thermal-mode ALD Co on Co(0001) (precursor: CoCl2, co-reactant: HCOOH), doses: 10 Pa for 2 s then 100 Pa for 10 s, with 5 s purges / a mean-field microkinetic model on r2SCAN+rVV10//rev-vdW-DF2 (worse than guessing on published processes) (remark: this model missed its lab check; growth may be false or begin too cold, as the functionals may put it too far downhill; no growth of Co) / net GPC (Co, 300 °C) 0.0055 atoms/nm²
thermal ALD of CoSi2 on Si-terminated CoSi2(111) from Co(Me-amd)2, then SiH2I2, doses: 10 Pa for 2 s then 100 Pa for 10 s, with 5 s purges, Me-amd: N,N'-dimethylacetamidinate / a mean-field microkinetic model on RPBE//rev-vdW-DF2 (worse than guessing on published processes) (remark: this model missed its lab check; growth from the precursor alone may be false; the precursor already loosens a ligand as it lands; the model has no sink for the precursor's carbon, so any that stays limits growth; no growth of CoSi2, with solid C favoured; that may be false, as this functional puts deposition too far uphill) / net GPC (Co, 400 °C) 0.042 atoms/nm² / net GPC (Si, 400 °C) 0.021 atoms/nm²